First-principles data

Compound  Space group  Case  Method  Result
BaSnF6  R-3  (01-12) slab, terminated by F over F  r2SCAN  filled surface-state level above Ev 0.65 eV; average surface stress (fxx + fyy)/2 (positive in tension) 0.5 N/m
Zn3Ta2O8  C2/c  (001) slab, terminated by a half-occupied layer of Zn over O, O, Ta, 2 O, Zn, 2 O, Ta, O, O, 2 Zn and O  r2SCAN  filled surface-state level above Ev 0.17 eV; average surface stress (fxx + fyy)/2 (positive in tension) 0.7 N/m
Ba3InP3  Pnma  (101) slab, terminated by Ba (out of Ba2P) over BaP (out of Ba2P) and P  r2SCAN+rVV10  filled surface-state level above Ev 0.19 eV; average surface stress (fxx + fyy)/2 (positive in tension) -0.1 N/m
CuSO4  Pnma  (010) surface, ending in half a plane of Cu over O  r2SCAN  filled surface-state level above Ev 0.18 eV; offset of the empty surface band minimum below the bulk CBM 0.54 eV; average surface stress (fxx + fyy)/2 (positive in tension) 0.0 N/m
Ba2OTe  P4/nmm  (100) slab, terminated by Ba2OTe over Ba2OTe  r2SCAN+rVV10  filled surface-state level above Ev 0.29 eV; average surface stress (fxx + fyy)/2 (positive in tension) 0.8 N/m
Ba2ZnF6  I4/mmm  (103) slab, terminated by a half-occupied layer of F over F and F  r2SCAN  filled surface-state level above Ev 0.29 eV; offset of the empty surface band minimum below the bulk CBM 0.46 eV; average surface stress (fxx + fyy)/2 (positive in tension) 0.4 N/m
delafossite AgAlO2  R-3m  (01-12) surface, ending in O over AgAl  r2SCAN  filled surface-state level above Ev 0.32 eV; average surface stress (fxx + fyy)/2 (positive in tension) 1.5 N/m
tetragonal double perovskite Sr2GaSbO6  -  (101) slab, terminated by a half-occupied layer of Ga over O  r2SCAN  filled surface-state level above Ev 0.53 eV; average surface stress (fxx + fyy)/2 (positive in tension) -2.0 N/m
Al2MoO6  P42/mnm  (110) surface, ending in O (out of 3 O) over 2 O (out of 3 O) and Al4Mo2O6  r2SCAN  filled surface-state level above Ev 0.27 eV; average surface stress (fxx + fyy)/2 (positive in tension) 1.3 N/m
SrZnNi(PO4)2  P-1  (01-1) surface, ending in 2 O over O  r2SCAN+U  filled surface-state level above Ev 0.46 eV; offset of the empty surface band minimum below the bulk CBM 0.10 eV; average surface stress (fxx + fyy)/2 (positive in tension) 0.8 N/m
La3InTe6  Cmc21  (110) slab, terminated by Te over La, Te, Te, La, Te, In and LaTe  r2SCAN+rVV10  filled surface-state level above Ev 0.46 eV; average surface stress (fxx + fyy)/2 (positive in tension) 0.2 N/m
La4Ga2O9  P21/c  (011) slab, terminated by 2 O (out of 3 O) over O, O, 2 Ga, 2 La, O (out of 3 O) and O  r2SCAN  filled surface-state level above Ev 0.98 eV; offset of the empty surface band minimum below the bulk CBM 0.14 eV; average surface stress (fxx + fyy)/2 (positive in tension) 0.3 N/m
elpasolite Cs2NaYCl6  -  (110) slab, terminated by a half-occupied layer of Cl over Cs2NaYCl2  r2SCAN+rVV10  filled surface-state level above Ev 0.50 eV; average surface stress (fxx + fyy)/2 (positive in tension) -0.1 N/m
NbVO4  C2/m  (010) slab, terminated by a half-occupied layer of NbVO4 over NbVO4  r2SCAN+U  filled surface-state level above Ev 0.22 eV; offset of the empty surface band minimum below the bulk CBM 0.19 eV; average surface stress (fxx + fyy)/2 (positive in tension) 2.3 N/m
LaAgOS  P4/nmm  (102) slab, terminated by AgO over S  r2SCAN  filled surface-state level above Ev 0.44 eV; average surface stress (fxx + fyy)/2 (positive in tension) 1.0 N/m
BaCo(SeO3)2  Pnma  (100) slab, terminated by SeO2 over O  r2SCAN+U  filled surface-state level above Ev 0.15 eV; average surface stress (fxx + fyy)/2 (positive in tension) -0.1 N/m
BaSc4Si5O17  P21/m  (100) surface, ending in 2 O over Sc2O7  r2SCAN  filled surface-state level above Ev 0.76 eV; offset of the empty surface band minimum below the bulk CBM 0.18 eV; average surface stress (fxx + fyy)/2 (positive in tension) 2.0 N/m
n = 2 Ruddlesden–Popper Ba3Hf2S7  -  (100) slab, terminated by Ba3Hf2S7 over Ba3Hf2S7  r2SCAN+rVV10  filled surface-state level above Ev 0.55 eV; average surface stress (fxx + fyy)/2 (positive in tension) 0.8 N/m
YB3O6  Ibam  (011) surface, ending in O over O and B  r2SCAN  filled surface-state level above Ev 0.56 eV; average surface stress (fxx + fyy)/2 (positive in tension) 2.3 N/m
YCo3O6  C2/m  (10-1) slab, terminated by 3 O over YCo3  r2SCAN+U  filled surface-state level above Ev 0.47 eV; offset of the empty surface band minimum below the bulk CBM 0.41 eV; average surface stress (fxx + fyy)/2 (positive in tension) 1.2 N/m
anti-K2NiF4-type Ca4Bi2O  -  (001) slab, terminated by Ca over Bi  r2SCAN+rVV10  filled surface-state level above Ev 0.15 eV; average surface stress (fxx + fyy)/2 (positive in tension) 0.6 N/m
SrAg2S2  P-3m1  (10-11) surface, ending in Ag over S  r2SCAN  filled surface-state level above Ev 0.14 eV; average surface stress (fxx + fyy)/2 (positive in tension) 0.3 N/m
Mg2C3  Pnnm  (001) surface, ending in Mg2C3 over Mg2C3  r2SCAN  filled surface-state level above Ev 0.43 eV; average surface stress (fxx + fyy)/2 (positive in tension) -0.2 N/m
Ca2FeO3Cl  P4/nmm  (101) slab, terminated by O over Fe  r2SCAN+U  filled surface-state level above Ev 0.25 eV; offset of the empty surface band minimum below the bulk CBM 0.31 eV; average surface stress (fxx + fyy)/2 (positive in tension) 1.9 N/m